First-principles data

amorphous SiO2 with 4.1 OH per nm², reaction O-H* + SiMe3(OMe) → O-SiMe3* + MeOH (SiMe3(OMe) = methoxytrimethylsilane), 1.45 nm² cell, gas at 10 Pa / transition-state theory on r2SCAN+rVV10 (remark: this method missed its lab check on sticking probabilities; one patch of a glass that a learned potential made; the slab has a lower form) / log10(r_net / s⁻¹) per site at 150 °C, competing reactions neglected: -8.7 / log10(r_net / s⁻¹) per site at 250 °C, competing reactions neglected: -7.6 / log10(r_net / s⁻¹) per site at 350 °C, competing reactions neglected: -6.7 / log10(r_net / s⁻¹) per site at 450 °C, competing reactions neglected: -6.1